{"formula": "zinc-blende gallium monophosphide", "sg": "F-43m, #216", "case": "Co at the Ga position, charge -1, 3 unpaired electrons", "xc": "HSE06 hybrid DFT", "remark": "its small supercell probably lowers the symmetry", "on-site force constant of Co (softest direction) [eV/Å²]": 10.0, "on-site force constant of Co (intermediate direction) [eV/Å²]": 10.4, "on-site force constant of Co (stiffest direction) [eV/Å²]": 10.4}
{"formula": "sapphire (aluminium oxide)", "case": "Co at the Al position, charge -1, 3 unpaired electrons", "xc": "HSE06 hybrid DFT", "on-site force constant of Co (softest direction) [eV/Å²]": 13.0, "on-site force constant of Co (intermediate direction) [eV/Å²]": 19.6, "on-site force constant of Co (stiffest direction) [eV/Å²]": 19.6}
{"formula": "ZnInGaO4", "sg": "R3m", "case": "Co on Ga's site, ordered model, neutral, 2 unpaired electrons", "xc": "HSE06 hybrid DFT", "on-site force constant of Co (softest direction) [eV/Å²]": 19.9, "on-site force constant of Co (intermediate direction) [eV/Å²]": 19.9, "on-site force constant of Co (stiffest direction) [eV/Å²]": 25.6}
{"formula": "4H-SiC", "sg": "P63mc", "case": "Co on C's site, 4H polytype, quasi-cubic (k) C site, charge -1, Co relaxed off the site, like an interstitial beside a vacancy", "xc": "r2SCAN meta-GGA", "on-site force constant of Co (softest direction) [eV/Å²]": 20.4, "on-site force constant of Co (intermediate direction) [eV/Å²]": 22.5, "on-site force constant of Co (stiffest direction) [eV/Å²]": 24.8}
{"formula": "rock-salt magnesium monoxide", "case": "Co at the Mg position, charge +1", "xc": "HSE06 hybrid DFT", "on-site force constant of Co (in any direction) [eV/Å²]": 25.7}
{"formula": "β-gallia", "sg": "C2/m, #12", "case": "Co at the Ga position, octahedral Ga site, neutral", "xc": "DFT (PBEsol)", "on-site force constant of Co (softest direction) [eV/Å²]": 25.3, "on-site force constant of Co (intermediate direction) [eV/Å²]": 29.5, "on-site force constant of Co (stiffest direction) [eV/Å²]": 29.6}